Calculated properties

[PBEsol] Ti3Co5 [Pbam], neutral H interstitial, 32-atom cell, Ti-rich: defect formation energy = -0.2 eV
[MACE-MPA-0 (machine-learned potential)] BaLa2RuO6 [R-3], neutral La vacancy, 40-atom cell, from the pure elements: defect formation energy = 5.1 eV
[PBEsol] Zr3Pd4Sb4 [P1, #1], neutral point defect v_Sb (site 3 of 4), pure-element reservoirs, 33-atom supercell: defect formation energy = 3.1 eV
[HSE06] ScZn2 [P-62m], neutral Sc vacancy, 27-atom cell, Sc-rich (remark: doubtful: it includes the strain energy of another functional's geometry): defect formation energy = 2.5 eV
[r²SCAN] Au6Cu3Ga2 [P-1, #2], neutral point defect Au_Ga, pure-element reservoirs, 33-atom supercell: defect formation energy = 0.3 eV
[HSE06] CdAs2 [P41212, #92], neutral point defect v_As (site 1 of 2), arsenic-rich, 24 atoms/cell (remark: doubtful: it includes the strain energy of another functional's geometry): defect formation energy = 1.9 eV
[r²SCAN] CaIr4Zn8 [I4/mmm, #139], neutral point defect Ca_Ir, pure-element reservoirs, 26-atom supercell: defect formation energy = 2.0 eV
[r²SCAN] Tl3CoCl5 [I4/mcm, #140], neutral point defect v_Tl (10-fold site), pure-element reservoirs, 36-atom supercell: defect formation energy = 2.4 eV
[r²SCAN] SrCoAsO6 [P312, #149], neutral point defect Co_i, pure-element reservoirs, 27-atom supercell: defect formation energy = -4.4 eV
[r²SCAN] InB5N4As2 [Cm], neutral B vacancy (site 2 of 5), 36-atom cell, from the pure elements: defect formation energy = -1.2 eV
[r²SCAN+SOC] Hf2ZrS2Se4, neutral point defect v_Hf in a sheet, pure-element reservoirs, 27-atom supercell (remark: doubtful: it includes the strain energy of another functional's geometry): defect formation energy = 8.3 eV
[r²SCAN] Ca6YSe8 [Fm-3m], neutral Se vacancy (5-fold site), 30-atom cell, from the pure elements: defect formation energy = 0.8 eV
[r²SCAN+SOC] W3Si5C8 [Cm], neutral W vacancy (site 3 of 3), 32-atom cell, from the pure elements (remark: doubtful: it includes the strain energy of another functional's geometry): defect formation energy = 1.0 eV
[LDA] ZrSnS3Se [C2/m, #12], neutral point defect S_Sn (next to 6 S), pure-element reservoirs, 24-atom supercell (remark: doubtful: it includes the strain energy of another functional's geometry): defect formation energy = 2.0 eV
[SG4] Au4In2Sb [P21/m, #11], neutral point defect In_Au (10-fold site), pure-element reservoirs, 28-atom supercell (remark: doubtful: it includes the strain energy of another functional's geometry): defect formation energy = -0.1 eV
[r²SCAN] Cd2HfSnO6 [R3, #146], neutral point defect Li_i, pure-element reservoirs, 30-atom supercell: defect formation energy = 0.7 eV